Calculated properties

With DFT (PBEsol), we obtain for MgCd₃SSe₃ (R3m) ([11̄00], [112̄0] shear strain component = +5.4%) a hole eff. mass (directional harmonic avg.) of 0.264 m0, an elastic strain energy of 4.511 meV atom⁻¹ and a tangential stress of 0.994 GPa.
With DFT-LDA, we obtain for InAlN2 (P3m1) (-1.5% uniaxial strain along [0001]) a hole eff. mass (directional harmonic avg.) of 0.464 m0.